crystal & space group & case & theory & lowest ω_opt(Γ) (< 0 if imaginary) [cm^-1] \\
\hline
L12 Cu₃Ag & Pm3̄m, no. 221 & biaxially strained by -1% in the (001) plane & r2SCAN & 127.8 \\
TlAl₂CSb & P4mm, no. 99 & - & LDA & 48.25 \\
CoPd & P6̄m2, no. 187 & - & EAM (force field) & 117.6 \\
FeB-type TiSi & Pnma & -0.5% uniaxial strain along [010] & PBEsol & 170.3 \\
antimony(III) sulfide & R3̄m, no. 166 & biaxially strained by -1.2% in the (0001) plane & PET-OMat-S+D3(BJ) (machine-learned potential) & 52.76 \\
Cu₂PbGeS₄ & I4̄, no. 82 & biaxially strained by +1.2% in the (001) plane & PBEsol & 35.24 \\
Zn₂SSe & R3m, no. 160 & -0.8% [0001] uniaxial strain & PBEsol & 61.02 \\
ZnGeN2 & R3m & - & PET-OMAD-S+D3(BJ) (machine-learned potential) & 117.8 \\